Task: estimate the r2SCAN result for Sc4GeSe3 (Pm-3m).
Answer: net magnetic moment μ 0.00 μB/atom

Q: What does HSE06 give for Sm3Au3Bi4 (I-43d) (remark: 4f moments left out)?
A: The net magnetic moment μ is 0.00 μB/atom.

Q: What does r2SCAN give for Ti5C4N (R-3m)?
A: The net magnetic moment μ is 0.00 μB/atom.

Q: What does r2SCAN give for SmZnSn (P6_3/mmc) (remark: 4f moments left out)?
A: The net magnetic moment μ is 0.00 μB/atom.

Task: estimate the r2SCAN result for Ba3Ca4 (I4/mmm).
Answer: net magnetic moment μ 0.00 μB/atom

Task: estimate the r2SCAN result for IrAl2Si2 (C2/m).
Answer: net magnetic moment μ 0.00 μB/atom

Q: What does r2SCAN give for NbPt6Ga (P4/mmm)?
A: The net magnetic moment μ is 0.00 μB/atom.

Task: estimate the r2SCAN result for BaZnSn (P6_3/mmc).
Answer: net magnetic moment μ 0.00 μB/atom

Task: estimate the r2SCAN result for Er3CuAl3Ge2 (P-62m) (remark: 4f moments left out).
Answer: net magnetic moment μ 0.00 μB/atom

Task: estimate the r2SCAN result for Cs4BaI5 (I4/m).
Answer: net magnetic moment μ 0.00 μB/atom

Task: estimate the HSE06 result for Ag2CdGeTe4 (I-4).
Answer: net magnetic moment μ 0.00 μB/atom

Task: estimate the r2SCAN+rVV10 result for chalcopyrite CuAlSe2 (I-42d).
Answer: net magnetic moment μ 0.00 μB/atom